transition-state theory on optB88-vdW//r2SCAN+rVV10 gives the reaction O-H* + AlMe3 → O-AlMe2* + CH4 (AlMe3 = trimethylaluminium) at a full inhibitor layer of bis(dimethylamino)dimethylsilane (bound by SiMe2(NMe2)2 + H* → SiC4H12N* + C2H7N; 2.1 per nm²), less one molecule per cell, on amorphous SiO2 with 4.1 OH/nm² (in-plane cell area 1.45 nm², pressure of the gas 10 Pa) (remark: not checked against measurements; one patch of a glass that a learned potential made; the reference layer relaxed to a lower form; the slab has a lower form; with estimated vibrations) a log10 of the net rate per site in s⁻¹, ignoring competing reactions (150 °C) of 4.3, a log10 of the net rate per site in s⁻¹, ignoring competing reactions (250 °C) of 4.0 and a log10 of the net rate per site in s⁻¹, ignoring competing reactions (350 °C) of 3.4.